{"compound": "elemental silicon", "system": "Ga at a substitutional site adjacent to In at a substitutional site (Ga_Si–In_Si), ground-state configuration in each charge state", "method": "HSE06", "remark": "the pair may not be bound", "transition level above the valence band top at a hydrostatic volume change of -1.5% (-1/-2) [eV]": 1.100, "transition level above the valence band top at a hydrostatic volume change of +1.5% (-1/-2) [eV]": 1.108}
{"compound": "β-trisilicon tetranitride", "space_group": "P63/m", "system": "Re on the Si site (Re_Si), ground-state configuration in each charge state", "method": "HSE06", "remark": "the supercell may bias an open shell's anisotropy; not checked against measurements", "transition level above the valence band top at a hydrostatic volume change of -1.5% (+1/0) [eV]": 2.183, "transition level above the valence band top at a hydrostatic volume change of +1.5% (+1/0) [eV]": 2.150, "transition level above the valence band top at -2% biaxial strain in the (001) plane (+1/0) [eV]": 2.165, "transition level above the valence band top at +2% biaxial strain in the (001) plane (+1/0) [eV]": 2.201, "transition level above the valence band top at -1% strain under uniaxial stress along [100] in the most favourable orientation (+1/0) [eV]": 2.163, "transition level above the valence band top at +1% strain under uniaxial stress along [100] in the most favourable orientation (+1/0) [eV]": 2.168}
{"compound": "α-Al2O3", "space_group": "R-3c", "system": "interstitial Mo, in its lowest form at each charge", "method": "HSE06", "remark": "the supercell may bias an open shell's anisotropy; not checked against measurements", "transition level above the valence band top at a hydrostatic volume change of -1.5% (+1/0) [eV]": 5.981, "transition level above the valence band top at a hydrostatic volume change of +1.5% (+1/0) [eV]": 5.989, "transition level above the valence band top at -2% biaxial strain in the (001) plane (+1/0) [eV]": 5.931, "transition level above the valence band top at +2% biaxial strain in the (001) plane (+1/0) [eV]": 5.766, "transition level above the valence band top at -1% strain under uniaxial stress along [100] in the most favourable orientation (+1/0) [eV]": 5.987, "transition level above the valence band top at +1% strain under uniaxial stress along [100] in the most favourable orientation (+1/0) [eV]": 5.958}
{"compound": "β-Ga2O3", "space_group": "C2/m", "system": "Rh on Ga's site, in its lowest form at each charge", "method": "HSE06", "remark": "the supercell may bias an open shell's anisotropy; not checked against measurements", "transition level above the valence band top at a hydrostatic volume change of -1.5% (+2/+1) [eV]": 0.309, "transition level above the valence band top at a hydrostatic volume change of +1.5% (+2/+1) [eV]": 0.339, "transition level above the valence band top at -2% biaxial strain in the (001) plane (+2/+1) [eV]": 0.320, "transition level above the valence band top at +2% biaxial strain in the (001) plane (+2/+1) [eV]": 0.245, "transition level above the valence band top at -1% strain under uniaxial stress along [100] (+2/+1) [eV]": 0.329, "transition level above the valence band top at +1% strain under uniaxial stress along [100] (+2/+1) [eV]": 0.317}
{"compound": "InGaZnO4", "space_group": "P2/m", "system": "vanadium (V, which isn't a vacancy) on Ga's site, with its cations ordered, in its lowest form at each charge", "method": "HSE06", "remark": "the supercell may bias an open shell's anisotropy; not checked against measurements", "transition level above the valence band top at a hydrostatic volume change of -1.5% (+1/0) [eV]": 2.531, "transition level above the valence band top at a hydrostatic volume change of +1.5% (+1/0) [eV]": 2.560, "transition level above the valence band top at -2% biaxial strain in the (001) plane (+1/0) [eV]": 2.733, "transition level above the valence band top at +2% biaxial strain in the (001) plane (+1/0) [eV]": 2.382, "transition level above the valence band top at -1% strain under uniaxial stress along [100] (+1/0) [eV]": 2.558, "transition level above the valence band top at +1% strain under uniaxial stress along [100] (+1/0) [eV]": 2.535}
{"compound": "monoclinic hafnium(IV) oxide", "space_group": "P21/c", "system": "H interstitial adjacent to a native O interstitial (H_i–O_i), ground-state configuration in each charge state", "method": "HSE06", "remark": "the pair may not be bound; the supercell may bias an open shell's anisotropy; not checked against measurements", "transition level above the valence band top at a hydrostatic volume change of -1.5% (+2/+1) [eV]": 0.490, "transition level above the valence band top at a hydrostatic volume change of +1.5% (+2/+1) [eV]": 0.699, "transition level above the valence band top at -2% biaxial strain in the (001) plane (+2/+1) [eV]": 0.574, "transition level above the valence band top at +2% biaxial strain in the (001) plane (+2/+1) [eV]": 0.679, "transition level above the valence band top at -1% strain under uniaxial stress along [100] (+2/+1) [eV]": 0.565, "transition level above the valence band top at +1% strain under uniaxial stress along [100] (+2/+1) [eV]": 0.622}
{"compound": "alpha-quartz silicon(IV) oxide", "space_group": "P3221", "system": "F on the O site (F_O), ground-state configuration in each charge state", "method": "HSE06", "remark": "not checked against measurements", "transition level above the valence band top at a hydrostatic volume change of -1.5% (+1/-1) [eV]": 5.192, "transition level above the valence band top at a hydrostatic volume change of +1.5% (+1/-1) [eV]": 5.186, "transition level above the valence band top at -2% biaxial strain in the (001) plane (+1/-1) [eV]": 5.217, "transition level above the valence band top at +2% biaxial strain in the (001) plane (+1/-1) [eV]": 5.162, "transition level above the valence band top at -1% strain under uniaxial stress along [100] in the most favourable orientation (+1/-1) [eV]": 5.194, "transition level above the valence band top at +1% strain under uniaxial stress along [100] in the most favourable orientation (+1/-1) [eV]": 5.168}
{"compound": "4H-SiC", "space_group": "P63mc", "system": "Ni on Si's site, in its lowest form at each charge", "method": "HSE06", "remark": "not checked against measurements", "transition level above the valence band top at a hydrostatic volume change of -1.5% (-1/-2) [eV]": 2.344, "transition level above the valence band top at a hydrostatic volume change of +1.5% (-1/-2) [eV]": 2.264, "transition level above the valence band top at -2% biaxial strain in the (001) plane (-1/-2) [eV]": 2.252, "transition level above the valence band top at +2% biaxial strain in the (001) plane (-1/-2) [eV]": 2.168, "transition level above the valence band top at -1% strain under uniaxial stress along [100] in the most favourable orientation (-1/-2) [eV]": 2.242, "transition level above the valence band top at +1% strain under uniaxial stress along [100] in the most favourable orientation (-1/-2) [eV]": 2.259}
{"compound": "wurtzite GaN", "space_group": "P63mc", "system": "Li on Ga's site next to interstitial F, in its lowest form at each charge", "method": "HSE06", "remark": "the pair may not be bound; not checked against measurements", "transition level above the valence band top at a hydrostatic volume change of -1.5% (-2/-3) [eV]": 2.413, "transition level above the valence band top at a hydrostatic volume change of +1.5% (-2/-3) [eV]": 2.352, "transition level above the valence band top at -2% biaxial strain in the (001) plane (-2/-3) [eV]": 2.459, "transition level above the valence band top at +2% biaxial strain in the (001) plane (-2/-3) [eV]": 2.160, "transition level above the valence band top at -1% strain under uniaxial stress along [100] in the most favourable orientation (-2/-3) [eV]": 2.363, "transition level above the valence band top at +1% strain under uniaxial stress along [100] in the most favourable orientation (-2/-3) [eV]": 2.338}
{"compound": "wurtzite AlN", "space_group": "P63mc", "system": "Fe on Al's site, in its lowest form at each charge", "method": "HSE06", "remark": "not checked against measurements", "transition level above the valence band top at a hydrostatic volume change of -1.5% (0/-1) [eV]": 3.410, "transition level above the valence band top at a hydrostatic volume change of +1.5% (0/-1) [eV]": 3.316, "transition level above the valence band top at -2% biaxial strain in the (001) plane (0/-1) [eV]": 3.635, "transition level above the valence band top at +2% biaxial strain in the (001) plane (0/-1) [eV]": 3.065, "transition level above the valence band top at -1% strain under uniaxial stress along [100] (0/-1) [eV]": 3.410, "transition level above the valence band top at +1% strain under uniaxial stress along [100] (0/-1) [eV]": 3.316}
{"compound": "cubic diindium trioxide", "system": "N interstitial (N_i), ground-state configuration in each charge state", "method": "HSE06", "remark": "the supercell may bias an open shell's anisotropy; not checked against measurements", "transition level above the valence band top at a hydrostatic volume change of -1.5% (+3/+2) [eV]": 0.914, "transition level above the valence band top at a hydrostatic volume change of +1.5% (+3/+2) [eV]": 1.073, "transition level above the valence band top at -2% biaxial strain in the (001) plane in the most favourable orientation (+3/+2) [eV]": 0.767, "transition level above the valence band top at +2% biaxial strain in the (001) plane in the most favourable orientation (+3/+2) [eV]": 1.009, "transition level above the valence band top at -1% strain under uniaxial stress along [110] in the most favourable orientation (+3/+2) [eV]": 0.941, "transition level above the valence band top at +1% strain under uniaxial stress along [110] in the most favourable orientation (+3/+2) [eV]": 0.983}
{"compound": "BN", "space_group": "F-43m", "system": "C on N's site next to a vacancy of N, in its lowest form at each charge", "method": "HSE06", "remark": "not checked against measurements", "transition level above the valence band top at a hydrostatic volume change of -1.5% (+2/+1) [eV]": 1.081, "transition level above the valence band top at a hydrostatic volume change of +1.5% (+2/+1) [eV]": 1.270, "transition level above the valence band top at -2% biaxial strain in the (001) plane in the most favourable orientation (+2/+1) [eV]": 0.931, "transition level above the valence band top at +2% biaxial strain in the (001) plane in the most favourable orientation (+2/+1) [eV]": 1.222, "transition level above the valence band top at -1% strain under uniaxial stress along [110] in the most favourable orientation (+2/+1) [eV]": 1.098, "transition level above the valence band top at +1% strain under uniaxial stress along [110] in the most favourable orientation (+2/+1) [eV]": 1.192}